Compound & Symmetry & Case & Theory & Electronic density of states near the Fermi level (within about 0.2 eV) [states/eV per atom] \\
\hline
rhombohedral NiAgCu2 & R-3m & (11-20) surface plane, 6.6 Å slab & hybrid DFT (HSE06) & 0.254 \\
WTi2VC4 & - & (11-20) slab, about 8 Å thick, with hafnium in place of the outermost titanium & DFT (PBEsol) & 0.372 \\